Calculations on a (11-20)-oriented BiMn2As surface (No. 187) (5.7 Å film) with DFT-PBEsol yield an average distance from each atom to its closest neighbor of 2.528 Å, a slab thickness between the outermost nuclei of 4.346 Å and a shortest interatomic distance of 2.447 Å. With PBE+D3(BJ), we obtain for a two-dimensional structure of SnTi3S8 (No. 164) (2 layers) an average distance from each atom to its closest neighbor of 2.437 Å, a thickness between the outermost atoms of 8.564 Å and an average spacing between adjacent layers of 5.645 Å. With DFT-PBE, we obtain for a (001)-oriented W2Ta surface (No. 69) (13.6 Å film) an average distance from each atom to its closest neighbor of 2.736 Å, a slab thickness between the outermost nuclei of 11.27 Å and a shortest interatomic distance of 2.722 Å. With DFT-PBEsol, we obtain for a (001)-oriented nickel tungsten oxide surface (No. 13) (9.8 Å film) an average distance from each atom to its closest neighbor of 1.846 Å, a slab thickness between the outermost nuclei of 9.046 Å and a shortest interatomic distance of 1.764 Å. With DFT-PBEsol, we obtain for TiGe2O6 (No. 5) (remark: doubtful) an average distance from each atom to its closest neighbor of 1.754 Å and an average distance d_avg from Ge to the 4 nearest atoms of 1.753 Å. With DFT-r2SCAN, we obtain for a (010)-oriented In3NPAs surface (No. 8) (6.1 Å film) an average distance from each atom to its closest neighbor of 2.280 Å, a slab thickness between the outermost nuclei of 4.804 Å and a shortest interatomic distance of 2.074 Å. With DFT-PBE, we obtain for a sheet of InSb3Se2STe3 an average distance from each atom to its closest neighbor of 2.828 Å, a thickness between the outermost atoms of 7.048 Å, a cell parameter a of 4.163 Å, a length of lattice vector b of 7.252 Å, an average distance d_avg from Se to the 3 nearest atoms of 2.799 Å and an average distance d_avg from S to the 3 nearest atoms of 2.850 Å. Calculations on a two-dimensional structure of calcium dichloride (No. 166) (2 layers) with rev-vdW-DF2 yield an average distance from each atom to its closest neighbor of 2.743 Å, a thickness between the outermost atoms of 8.546 Å and an average spacing between adjacent layers of 5.730 Å. With DFT-PBEsol, we obtain for a (100)-oriented V2Nb2CN3 surface (No. 44) (7.2 Å film) an average distance from each atom to its closest neighbor of 2.025 Å, a slab thickness between the outermost nuclei of 5.705 Å and a shortest interatomic distance of 1.886 Å. With DFT-PBEsol, we obtain for the (010) surface of brookite TiO2 (Pbca) (13.8 Å film) an average distance from each atom to its closest neighbor of 1.870 Å, a slab thickness between the outermost nuclei of 13.42 Å and a shortest interatomic distance of 1.789 Å. Calculations on a (110)-oriented trisodium bismuthide surface (No. 225) (8.1 Å film) with DFT-r2SCAN yield an average distance from each atom to its closest neighbor of 3.154 Å, a slab thickness between the outermost nuclei of 5.785 Å and a shortest interatomic distance of 3.083 Å. Calculations on a (001)-oriented B33 NiZr surface (10.2 Å film) with DFT-PBE yield an average distance from each atom to its closest neighbor of 2.592 Å, a slab thickness between the outermost nuclei of 7.989 Å and a shortest interatomic distance of 2.566 Å. With DFT-PBE, we obtain for a (11-20)-oriented ordered Cd0.5Hg0.5S surface (No. 156) (6.3 Å film) an average distance from each atom to its closest neighbor of 2.490 Å, a slab thickness between the outermost nuclei of 4.464 Å and a shortest interatomic distance of 2.444 Å. Calculations on the (100) surface of TaAsP (C2/m) (16.1 Å film) with DFT-r2SCAN yield an average distance from each atom to its closest neighbor of 2.545 Å, a slab thickness between the outermost nuclei of 14.49 Å and a shortest interatomic distance of 2.413 Å. Calculations on a (100)-oriented Ni2CeSiGe surface (No. 107) (8.2 Å film) with DFT-PBE yield an average distance from each atom to its closest neighbor of 2.411 Å, a slab thickness between the outermost nuclei of 6.552 Å and a shortest interatomic distance of 2.257 Å. With DFT-PBE, we obtain for a (100)-oriented PtCoW2P2 surface (No. 31) (7.9 Å film) an average distance from each atom to its closest neighbor of 2.334 Å, a slab thickness between the outermost nuclei of 6.582 Å and a shortest interatomic distance of 2.185 Å.